Compound & Space group & Case & Theory & Nearest-neighbour Zn–S distance, charge state 0 [Å] & Magnitude of the Zn displacement from its lattice site for defect charge 0 [Å] & Nearest-neighbour Zn–S distance, charge state -2 [Å] & Magnitude of the Zn displacement from its lattice site for defect charge -2 [Å] \\
\hline
Ge$_4$Se$_3$S & No. 2 & substitutional Zn impurity at the Ge site (ZnGe), at the 2i position of the ordered alloy, a site surrounded by 1 S and 2 Se atoms at 2.53 Å on average & r²SCAN+rVV10 & 2.26 & 0.82 & 2.52 & 0.41 \\